{"compound": "rhombohedral Rh₄FeCuLi₂O₉", "space_group": "R3m, No. 160", "method": "r²SCAN+U", "rigidity modulus [GPa]": 54, "Young's modulus (Y) [GPa]": 146}
{"compound": "MgTiTe", "space_group": "P3m1", "method": "r²SCAN+rVV10", "atomic volume [Å³/atom]": 28.3}
{"compound": "hexagonal ScMnO₃", "method": "r²SCAN+U", "atomic volume [Å³/atom]": 11.0}
{"compound": "Ca2Fe2TaN5", "space_group": "C2", "method": "HSE06 hybrid DFT", "total magnetic moment per atom [μ_B/atom]": 0.00}